r²SCAN run on zinc blende GeSi, Br-on-Ge substitution (BrGe) finished: no. of unpaired e⁻ (charge +2) = 1, local magnetic moment on the Br atom in charge state +2, within its PAW sphere = 0.05 μ_B
r²SCAN run on Al7InN8 (Cm), K-on-In substitution (KIn), ordered alloy finished: no. of unpaired e⁻ (charge -1) = 1, no. of unpaired e⁻ (charge -2) = 0.0
r²SCAN run on tetragonal TiBaO3, F interstitial (F_i) (remark: the perfect host is probably unstable at 0 K; the spin is unsure; a lower state may be missing; the guest may have taken a host atom's site) finished: no. of unpaired e⁻ (charge +2) = 1, local magnetic moment on the F atom in charge state +2, within its PAW sphere = 0.00 μ_B
r²SCAN run on monoclinic ZrO2, Na interstitial (Na_i) (remark: a lower state may be missing) finished: no. of unpaired e⁻ (charge +1) = 0.0, no. of unpaired e⁻ (charge 0) = 1
r²SCAN run on alpha-CaF2, O-on-F substitution (OF) (remark: the spin is unsure) finished: no. of unpaired e⁻ (charge +2) = 1, no. of unpaired e⁻ (charge +1) = 2, no. of unpaired e⁻ (charge 0) = 1, no. of unpaired e⁻ (charge -1) = 0.0, local magnetic moment on the O atom in charge state +2, within its PAW sphere = 0.60 μ_B, local magnetic moment on the O atom in charge state +1, within its PAW sphere = 1.37 μ_B
r²SCAN run on alpha-Si3N4, Hf-on-Si substitution (HfSi), Wyckoff position 6c, coordinated by 4 N at an average distance of 1.74 Å (remark: the spin is unsure) finished: no. of unpaired e⁻ (charge 0) = 0.0, no. of unpaired e⁻ (charge -1) = 1, no. of unpaired e⁻ (charge -2) = 0.0, no. of unpaired e⁻ (charge -3) = 1, no. of unpaired e⁻ (charge -4) = 0.0, local magnetic moment on the Hf atom in charge state -1, within its PAW sphere = 0.35 μ_B
r2SCAN+rVV10 run on Te-I, Al interstitial (Al_i) (remark: the spin is unsure; a lower state may be missing) finished: no. of unpaired e⁻ (charge +3) = 0.0, no. of unpaired e⁻ (charge +1) = 0.0, no. of unpaired e⁻ (charge 0) = 1, local magnetic moment on the Al atom in charge state 0, within its PAW sphere = 0.02 μ_B
r²SCAN run on C (Fd-3m), substitutional Nb atom (NbC) (remark: the spin is unsure) finished: no. of unpaired e⁻ (charge +1) = 0.0, no. of unpaired e⁻ (charge 0) = 1, no. of unpaired e⁻ (charge -1) = 2, local magnetic moment on the Nb atom in charge state 0, within its PAW sphere = 0.71 μ_B, local magnetic moment on the Nb atom in charge state -1, within its PAW sphere = 1.33 μ_B